{"compound": "surface reaction MoI₄_ads → MoI₃_ads + I_ads on Mo(110) with 14.3 × 10¹⁴ cm⁻² of preadsorbed Al", "system": "surface cell area 1.12 nm²", "method": "harmonic transition-state theory on RPBE//rev-vdW-DF2", "remark": "may be too fast, as any rise to the separated fragments isn't counted", "log10 of the forward rate constant in s⁻¹ at 200 °C": 10.0, "log10 of the forward rate constant in s⁻¹ at 300 °C": 10.4, "log10 of the forward rate constant in s⁻¹ at 400 °C": 10.8, "log10 of the reaction probability per incident gas molecule at 300 °C": 0.0}
{"compound": "O transfer from adsorbed MoOBr₄ to the Mo/Si-terminated tetragonal MoSi₂(110) surface to give MoBr₄* and O*", "method": "harmonic transition-state theory on RPBE//rev-vdW-DF2", "log10 of the forward rate constant in s⁻¹ at 200 °C": 4.3, "log10 of the forward rate constant in s⁻¹ at 300 °C": 5.8, "log10 of the forward rate constant in s⁻¹ at 400 °C": 6.8, "log10 kb (s⁻¹ per site, unit coverages) at 300 °C": 1.2, "log10 of the reaction probability per incident gas molecule at 300 °C": 0.0}
{"compound": "the reaction CH3CH2I* → C2H5* + I* on Rh(111) precovered with 9.9 CO per nm²", "system": "1.01 nm² cell", "method": "harmonic transition-state theory on optB88-vdW//rev-vdW-DF2", "remark": "the same calculation in rev-vdW-DF2 missed its lab check on clean surfaces' barriers", "log10 of the forward rate constant in s⁻¹ at 200 °C": 3.0, "log10 of the forward rate constant in s⁻¹ at 300 °C": 4.6, "log10 of the forward rate constant in s⁻¹ at 400 °C": 5.8, "log10 kb (s⁻¹ per site, unit coverages) at 300 °C": 4.4}
{"compound": "Co(CH₃N(CH₃)CH₂CHN(CH₃)CH₃)Cl₂(ad) → CoCl₂(ad) + CH₃N(CH₃)CH₂CHN(CH₃)CH₃(ad) on CoSi₂(111) (Si-terminated)", "method": "harmonic transition-state theory on optB88-vdW//rev-vdW-DF2", "remark": "the same calculation in rev-vdW-DF2 missed its lab check on barriers; a bond is so stretched that an adsorbate may be little more than its pieces", "log10 of the forward rate constant in s⁻¹ at 200 °C": 12.6, "log10 of the forward rate constant in s⁻¹ at 300 °C": 12.9, "log10 of the forward rate constant in s⁻¹ at 400 °C": 13.1}
{"compound": "reaction Ti(CH3CH(CH3)O)3* → Ti(CH3CH(CH3)O)2* + CH3CH(CH3)O* on Si/Ti-terminated C54-TiSi2(131) (axes a < b < c)", "method": "harmonic transition-state theory on r2SCAN+rVV10//rev-vdW-DF2", "remark": "the same calculation in rev-vdW-DF2 missed its lab check on barriers; the barrier may be too low, as DFT didn't follow the whole path", "log10 of the forward rate constant in s⁻¹ at 200 °C": -2.8, "log10 of the forward rate constant in s⁻¹ at 300 °C": -0.1, "log10 of the forward rate constant in s⁻¹ at 400 °C": 1.8, "log10 kb (s⁻¹ per site, unit coverages) at 300 °C": 2.0}
{"compound": "Hf(NH₂)(HF)F₃(a) → Hf(NH₂)F₃(a) + HF(a), HfN(100), Hf/N termination", "method": "harmonic transition-state theory on r2SCAN+rVV10//rev-vdW-DF2", "remark": "the same calculation in rev-vdW-DF2 missed its lab check on barriers; freeing the products takes more than this barrier; a reactant or product has no intact minimum", "log10 of the forward rate constant in s⁻¹ at 200 °C": 9.1, "log10 of the forward rate constant in s⁻¹ at 300 °C": 9.7, "log10 of the forward rate constant in s⁻¹ at 400 °C": 10.2}
{"compound": "reaction Ru(C2H5)Cp(CO)2* + O* → Ru(C2H5)(CO)2* + cyclo[CH(O)CHCHCHCH]* on Ru(0001) precovered with 7.5 O per nm²", "system": "surface cell area 1.59 nm²", "method": "harmonic transition-state theory on r2SCAN+rVV10//rev-vdW-DF2", "remark": "the same calculation in rev-vdW-DF2 missed its lab check on clean surfaces' barriers; an adsorbed state may be short-lived; the barrier may be far too high, as the path may not begin at the reactant's lowest pose; the barrier may be too low, as DFT didn't follow the whole path; DFT didn't follow the whole path; may be too fast, as any rise to the separated fragments isn't counted", "log10 of the forward rate constant in s⁻¹ at 200 °C, per site at unit coverages": -18.0, "log10 of the forward rate constant in s⁻¹ at 300 °C, per site at unit coverages": -12.4, "log10 of the forward rate constant in s⁻¹ at 400 °C, per site at unit coverages": -8.4}
{"compound": "decomposition of chemisorbed or physisorbed RuF₃ to surface-bound RuF₂ and F on Al/Ru-terminated RuAl(110)", "method": "harmonic transition-state theory on rev-vdW-DF2", "remark": "this method missed its lab check on barriers; further bonds break past the saddle", "log10 of the forward rate constant in s⁻¹ at 200 °C": 7.8, "log10 of the forward rate constant in s⁻¹ at 300 °C": 8.9, "log10 of the forward rate constant in s⁻¹ at 400 °C": 9.6, "log10 kb (s⁻¹ per site, unit coverages) at 300 °C": 6.5}
{"compound": "reaction Ni(PF3)* → Ni* + PF3* on Ni/Si-terminated NiSi(010) (axes b < a < c)", "method": "harmonic transition-state theory on RPBE//rev-vdW-DF2", "remark": "the surface itself rearranges; no saddle, as the path falls straight to the products", "log10 of the forward rate constant in s⁻¹ at 200 °C": 7.7, "log10 of the forward rate constant in s⁻¹ at 300 °C": 8.7, "log10 of the forward rate constant in s⁻¹ at 400 °C": 9.4, "log10 kb (s⁻¹ per site, unit coverages) at 300 °C": 13.1}
{"compound": "Ni(C₂H₅)Cl* + H* -> NiCl* + C₂H₆* step on the Al-terminated NiAl(100) slab", "method": "harmonic transition-state theory on RPBE//rev-vdW-DF2", "log10 of the forward rate constant in s⁻¹ at 200 °C, per site at unit coverages": 3.8, "log10 of the forward rate constant in s⁻¹ at 300 °C, per site at unit coverages": 5.5, "log10 of the forward rate constant in s⁻¹ at 400 °C, per site at unit coverages": 6.7, "log10 kb (s⁻¹ per site, unit coverages) at 300 °C": 4.1}
{"compound": "cleavage of CH₂CC* into CHCC* and H* on Al/Cu-terminated η2-CuAl(001) (setting with b shortest and a longest)", "method": "harmonic transition-state theory on optB88-vdW//rev-vdW-DF2", "remark": "the same calculation in rev-vdW-DF2 missed its lab check on barriers", "log10 of the forward rate constant in s⁻¹ at 200 °C": 2.2, "log10 of the forward rate constant in s⁻¹ at 300 °C": 4.2, "log10 of the forward rate constant in s⁻¹ at 400 °C": 5.6, "log10 kb (s⁻¹ per site, unit coverages) at 300 °C": 6.7}
{"compound": "reaction Ni(acac)2* + H* → Ni(acac)* + Hacac* on Al-terminated Ni2Al3(10-11)", "system": "Hacac: acetylacetone (enol), acac: acetylacetonate", "method": "harmonic transition-state theory on RPBE//rev-vdW-DF2", "remark": "a much lower path may exist; only an estimate, as no saddle converged", "log10 of the forward rate constant in s⁻¹ at 200 °C, per site at unit coverages": -19.2, "log10 of the forward rate constant in s⁻¹ at 300 °C, per site at unit coverages": -13.5, "log10 of the forward rate constant in s⁻¹ at 400 °C, per site at unit coverages": -9.5, "log10 kb (s⁻¹ per site, unit coverages) at 300 °C": -17.1}
{"compound": "H transfer to the surface (SiHCl₃* → SiCl₃* + H*) on the Si-terminated Mo₃Si(110) slab with a preadsorbed O layer of 16.3 atoms nm⁻²", "system": "surface cell area 1.35 nm²", "method": "harmonic transition-state theory on r2SCAN+rVV10//rev-vdW-DF2", "remark": "the same calculation in rev-vdW-DF2 missed its lab check on clean surfaces' barriers; the surface itself rearranges; the layer rearranges into a lower form than its reference; counts from the reactant's rearranged layer; the top may be too high, as its layer is in a higher form than the reactant's; the search may have missed a lower arrangement of the layer; may include a further rebuilding of the surface; only an estimate, as no saddle converged; may be too fast, as any rise to the separated fragments isn't counted", "log10 of the forward rate constant in s⁻¹ at 200 °C": 0.3, "log10 of the forward rate constant in s⁻¹ at 300 °C": 2.4, "log10 of the forward rate constant in s⁻¹ at 400 °C": 3.9}
{"compound": "reaction AlCl3* → AlCl2* + Cl* on Al-terminated γ-TiAl(110) precovered with 3.7 CH3CH(CH3)O per nm²", "system": "surface cell area 1.37 nm²", "method": "harmonic transition-state theory on r2SCAN+rVV10//rev-vdW-DF2", "remark": "the same calculation in rev-vdW-DF2 missed its lab check on clean surfaces' barriers; the layer rearranges into a higher form than its reference, and a lower one may exist; an adsorbed state may be short-lived; the search may have missed a lower arrangement of the layer; no saddle, as the path falls straight to the products; the slab's lower magnetic state isn't used; may be too fast, as any rise to the separated fragments isn't counted", "log10 of the forward rate constant in s⁻¹ at 200 °C": 11.6, "log10 of the forward rate constant in s⁻¹ at 300 °C": 11.8, "log10 of the forward rate constant in s⁻¹ at 400 °C": 11.9}
{"compound": "reaction Ir(cyclo[CCHCHCHCH])(C2H4)2* → Ir(C2H4)2* + cyclo[CCHCHCHCH]* on Si-terminated IrSi(011) (axes b < a < c)", "method": "harmonic transition-state theory on RPBE//rev-vdW-DF2", "remark": "an adsorbate's ring lies on the surface, and has nearly left its metal", "log10 of the forward rate constant in s⁻¹ at 200 °C": 6.0, "log10 of the forward rate constant in s⁻¹ at 300 °C": 7.2, "log10 of the forward rate constant in s⁻¹ at 400 °C": 8.2}
{"compound": "the reaction IrCp(CO)2* + O* → Ir(cyclo[CCHCHCHCH])(CO)2* + OH* on Ir(111) precovered with 5.0 O per nm²", "system": "1.61 nm² cell", "method": "harmonic transition-state theory on rev-vdW-DF2", "remark": "this method missed its lab check on clean surfaces' barriers; an adsorbate's ring lies on the surface, and has nearly left its metal; may be too fast, as any rise to the separated fragments isn't counted", "log10 of the forward rate constant in s⁻¹ at 200 °C, per site at unit coverages": 3.1, "log10 of the forward rate constant in s⁻¹ at 300 °C, per site at unit coverages": 5.0, "log10 of the forward rate constant in s⁻¹ at 400 °C, per site at unit coverages": 6.3}
{"compound": "reaction Zr(CH3)2(Cp)* → Zr(CH3)(Cp)* + CH3* on Si-terminated ZrSi2(021) (axes c < a < b)", "method": "harmonic transition-state theory on optB88-vdW//rev-vdW-DF2", "remark": "the same calculation in rev-vdW-DF2 missed its lab check on barriers", "log10 of the forward rate constant in s⁻¹ at 200 °C": 9.3, "log10 of the forward rate constant in s⁻¹ at 300 °C": 9.7, "log10 of the forward rate constant in s⁻¹ at 400 °C": 10.0, "log10 kb (s⁻¹ per site, unit coverages) at 300 °C": 1.4}
{"compound": "Al(CH₃)₃Cl_ads → Al(CH₃)₃_ads + Cl_ads on aluminum-terminated theta-phase CuAl₂(001)", "method": "harmonic transition-state theory on RPBE//rev-vdW-DF2", "log10 of the forward rate constant in s⁻¹ at 200 °C": 4.2}
{"compound": "elementary step AlFI* → AlF* + I* on D0₂₃-type ZrAl₃(110) with Al termination", "method": "harmonic transition-state theory on RPBE//rev-vdW-DF2", "log10 of the forward rate constant in s⁻¹ at 200 °C": 11.5, "log10 of the forward rate constant in s⁻¹ at 300 °C": 11.7, "log10 of the forward rate constant in s⁻¹ at 400 °C": 11.9, "log10 kb (s⁻¹ per site, unit coverages) at 300 °C": 11.0}
{"compound": "the reaction SiH3CH3* → CH3* + SiH3* on Ni-terminated δ-Ni2Si(100) (axes b < a < c) precovered with 5.7 Cl per nm²", "system": "1.05 nm² cell", "method": "harmonic transition-state theory on r2SCAN+rVV10//rev-vdW-DF2", "remark": "the same calculation in rev-vdW-DF2 missed its lab check on clean surfaces' barriers; the layer rearranges into a higher form than its reference, and a lower one may exist; the barrier may be too low, as DFT didn't follow the whole path", "log10 of the forward rate constant in s⁻¹ at 200 °C": -3.5, "log10 of the forward rate constant in s⁻¹ at 300 °C": -0.8, "log10 of the forward rate constant in s⁻¹ at 400 °C": 1.1, "log10 kb (s⁻¹ per site, unit coverages) at 300 °C": 0.2, "log10 γ (reaction probability per gas-phase collision with the surface, no blocking by the layer, 300 °C)": -2.0}
{"compound": "Cp(ads) → cyclo[CCHCHCHCH](ads) + H(ads) on the Cu(111) surface", "method": "harmonic transition-state theory on rev-vdW-DF2", "remark": "this method missed its lab check on barriers", "log10 of the forward rate constant in s⁻¹ at 200 °C": -5.2, "log10 of the forward rate constant in s⁻¹ at 300 °C": -2.1, "log10 of the forward rate constant in s⁻¹ at 400 °C": 0.2, "log10 kb (s⁻¹ per site, unit coverages) at 300 °C": 7.4}